formula; symmetry; system; method; ΔE_ads(CH3) at the RPBE level [eV]
Cu13Si2 (copper silicide); P-1, #2; -; RPBE; 0.79
Pt-In compound Pt3In7; Im-3m, #229; (110) facet, slab: large; RPBE; 0.90